Computed values

1. CuAu-ordered CuInS2 (P-4m2), Bi substituting for In, 1 in 8: DFT (r2SCAN) cell parameter a 3.962 angstrom, unit cell dimension c 5.502 angstrom, mean distance between the dopant and its 4 nearest neighbours 2.698 angstrom, change in cell volume per atom 1.791 %
2. Zn3Cd3SSe5 (No. 156): DFT (r2SCAN) cell parameter a 4.119 angstrom, unit cell dimension c 20.56 angstrom